Calculated properties

crystal  symmetry  case  method  remark  result
zinc-blende mercuric sulfide  -  Co_Hg, on 1 of 16 sublattice sites  HSE06  doubtful: it includes the strain energy of another functional's geometry  energy of substitution -1.3 eV
tetragonal CaCo2SiP  No. 107  -  r2SCAN  -  calculated band gap Eg 0.0 eV
Au4GaSnSb2  I4/mmm  neutral Sb-on-Au antisite (next to 1 Ga, 4 Sb and 1 Sn), 32-atom cell  r2SCAN  -  mean radial shift ⟨Δr⟩ of the defect's first neighbours (negative if inward) 0.097 Å; largest atomic shift in the host crystal 0.136 Å
Sr2SnS3Se  Ama2  neutral Sn-on-Sr antisite (7-fold site), 28-atom cell  HSE06  -  mean radial shift ⟨Δr⟩ of the defect's first neighbours (negative if inward) 0.008 Å; largest atomic shift in the host crystal 0.226 Å
Zr2Pd2Ag2InAl  P-4m2  neutral In vacancy, 32-atom cell  SCAN+rVV10  -  N(E) within ~0.4 eV of EF 0.462 states/eV per atom
Mg3Pt3Zn2  P63/mcm  Ga substituting for Zn, 1 in 8  r2SCAN  -  N(E) within ~0.4 eV of EF 0.346 states/eV per atom
orthorhombic Mg2Zn5O7  No. 44  Hg_Zn (site 1 of 3), on 1 of 10 sublattice sites  WC  doubtful: it includes the strain energy of another functional's geometry  energy of substitution 2.5 eV
monoclinic La3Pt4Ga4  No. 12  Au_Pt (6-fold site), on 1 of 12 sublattice sites  PET-OMat-S (machine-learned potential)  -  energy of substitution 0.9 eV
tetragonal La4Ag3Cu  No. 123  -  PBEsol  without LO-TO splitting  maximum zone-center phonon frequency (no LO-TO splitting) 112 cm⁻¹
trigonal Ti2Mo2CN3  No. 156  -  PBEsol+DMFT  -  maximum dynamically screened moment of a d shell in the paramagnetic state 0.146 μB; maximum equal-time d-shell moment 1.687 μB
cubic Ca4Cu  No. 221  neutral O_i, 40 atoms per supercell  MS-B86bl  doubtful  N(E) within ~0.4 eV of EF 0.885 states/eV per atom
trigonal VSnGe  No. 153  -  HSE06  -  atomic volume 17 Å³ per atom